First-principles data

Task: estimate the PBEsol+DMFT at 600 K with a fixed double counting, paramagnetic result for BaFe2P2 (space group I4/mmm) (double counting: fixed, kelvin: 600).
Answer: DMFT-calculated electronic gap of the paramagnet 0.0 eV, ratio of the DMFT effective mass to the band mass 1.7, electronic specific heat coefficient γ per formula unit from dynamical mean-field theory 12.7 mJ/(mol K²), largest long-time local moment (z component, paramagnetic DMFT) 0.6 Bohr magnetons and maximum instantaneous local moment along a single axis (DMFT) 1.91 Bohr magnetons